Calculated properties

Compound, Space group, Theory, Remark, Excess enthalpy over a mechanical mixture of Pm-3m YAl and Pm-3m NiAl [meV per atom]
Al4Ni3Y, Im-3m, BEEF-vdW, doubtful: the cell and its end members may not have kept one structure, 511.8
Al2NiY, P4/mmm, PET-OMAD-S (machine-learned potential), doubtful: the cell and its end members may not have kept one structure, 244.6